Simulation summary

| formula | system | functional | remark | result |
|---|---|---|---|---|
| gas-phase reaction SiMe2Cl2 + HF → SiMe2FCl + HCl | - | transition-state theory on ωB97M(2)//PBE0-D3(BJ) | not checked against measurements; the barrier from the reactants' complex may be much higher | log10 of the rate per molecule in s⁻¹ at a co-reactant partial pressure of 100 Pa and 200 °C -10.0; log10 of the rate per molecule in s⁻¹ at a co-reactant partial pressure of 100 Pa and 300 °C -7.8; log10 of the rate per molecule in s⁻¹ at a co-reactant partial pressure of 100 Pa and 400 °C -6.2 |
| gas-phase reaction Co(EtCp)2 + NH3 → Co(EtCp)(NH2) + EtCpH | - | transition-state theory on ωB97M-V//PBE0-D3(BJ) | not checked against measurements; a ground state's spin is unsure; the products need a change of spin; the barrier from the reactants' complex may be much higher | log10 of the rate per molecule in s⁻¹ at a co-reactant partial pressure of 100 Pa and 200 °C -13.3; log10 of the rate per molecule in s⁻¹ at a co-reactant partial pressure of 100 Pa and 300 °C -10.6; log10 of the rate per molecule in s⁻¹ at a co-reactant partial pressure of 100 Pa and 400 °C -8.7 |
| gas-phase reaction SbF3 + NH3 → SbF2(NH2) + HF | - | transition-state theory on r2SCAN-D4//PBE0-D3(BJ) | not checked against measurements; the saddle lies below the separated products; the barrier from the reactants' complex may be much higher | log10 of the rate per molecule in s⁻¹ at a co-reactant partial pressure of 100 Pa and 200 °C 0.1; log10 of the rate per molecule in s⁻¹ at a co-reactant partial pressure of 100 Pa and 300 °C 0.6; log10 of the rate per molecule in s⁻¹ at a co-reactant partial pressure of 100 Pa and 400 °C 1.0 |
| gas-phase reaction MoO2Br2 + H2 → MoO2HBr + HBr | - | transition-state theory on r2SCAN-D4//PBE0-D3(BJ) | not checked against measurements | log10 of the rate per molecule in s⁻¹ at a co-reactant partial pressure of 100 Pa and 200 °C -12.0; log10 of the rate per molecule in s⁻¹ at a co-reactant partial pressure of 100 Pa and 300 °C -9.1; log10 of the rate per molecule in s⁻¹ at a co-reactant partial pressure of 100 Pa and 400 °C -7.2 |
| gas-phase reaction In(NEtMe)3 + H2O → In(NEtMe)2(OH) + HNEtMe | - | transition-state theory on PBE0-D3(BJ) | not checked against measurements; the saddle lies below the separated products; the reactants first form a complex; the barrier from the reactants' complex may be much higher | log10 of the rate per molecule in s⁻¹ at a co-reactant partial pressure of 100 Pa and 300 °C 6.5; log10 of the rate per molecule in s⁻¹ at a co-reactant partial pressure of 100 Pa and 400 °C 5.8 |
| the gas-phase reaction Rh(Me-amd)(cod) + H2 → RhH(cod) + HMe-amd | Me-amd: N,N'-dimethylacetamidinato, cod: 1,5-cyclooctadiene | transition-state theory on CCSD(T)//PBE0-D3(BJ) | not checked against measurements; the saddle lies below the separated products; oxidative addition wasn't searched | log10 of the rate per molecule in s⁻¹ at a co-reactant partial pressure of 100 Pa and 200 °C -6.2; log10 of the rate per molecule in s⁻¹ at a co-reactant partial pressure of 100 Pa and 300 °C -3.5; log10 of the rate per molecule in s⁻¹ at a co-reactant partial pressure of 100 Pa and 400 °C -2.5 |
| gas-phase reaction BF3 + H2S → BF2(SH) + HF | - | transition-state theory on ωB97M(2)//PBE0-D3(BJ) | not checked against measurements; the barrier from the reactants' complex may be much higher | log10 of the rate per molecule in s⁻¹ at a co-reactant partial pressure of 100 Pa and 200 °C -11.4; log10 of the rate per molecule in s⁻¹ at a co-reactant partial pressure of 100 Pa and 300 °C -8.8; log10 of the rate per molecule in s⁻¹ at a co-reactant partial pressure of 100 Pa and 400 °C -7.0 |
| gas-phase reaction Ru(MeCp)(dmpd) + NH3 → Ru(dmpd)(NH2) + MeCpH | dmpd: 2,4-dimethylpentadienyl | transition-state theory on PBE0-D3(BJ) | not checked against measurements; the saddle lies below the separated products; the barrier from the reactants' complex may be much higher | log10 of the rate per molecule in s⁻¹ at a co-reactant partial pressure of 100 Pa and 200 °C -18.5; log10 of the rate per molecule in s⁻¹ at a co-reactant partial pressure of 100 Pa and 300 °C -15.0; log10 of the rate per molecule in s⁻¹ at a co-reactant partial pressure of 100 Pa and 400 °C -12.4 |